Formula	System	Functional	Remark	Segregation energy from a substitutional site in bulk RuAl (negative if bound) (most stable site) [eV]
Cr substituting for Al at the Σ3 (111)[1-10] symmetric tilt grain boundary in CsCl-type RuAl	one solute atom per 0.62 nm²	r2SCAN meta-GGA	not checked against measurements	0.05